DFT results

| crystal | space group | case | theory | remark | ⁹¹Zr hyperfine interaction tensor eigenvalue closest to zero [MHz] | intermediate-magnitude principal value of the ⁹¹Zr hyperfine tensor [MHz] | largest-magnitude principal value of the ⁹¹Zr hyperfine tensor [MHz] |
|---|---|---|---|---|---|---|---|
| monoclinic ZrO2 | P21/c | defect pair of a niobium atom occupying a zirconium lattice site and an interstitial hydrogen atom, charge +1, spin 1/2, about C1 symmetry, nucleus: Zr with 7 O at 2.05 to 2.28 Å, 3.43 Å from the atom with the most spin | HSE06 | hardly checked against measurements for such a metal; the isotropic part is numerically unsure by about 3 MHz; the isotropic part lacks core polarization | -4.67 | -5.20 | -6.04 |